Computed values

Ac3O4I (P4/mmm), neutral O interstitial, 32-atom cell, from the pure elements; r2SCAN; E_f 0.44 eV
rhombohedral AsP3 (R3, No. 146), Si on the As site, 1 in every 18 substituted; r2SCAN; energy of substitution 0.82 eV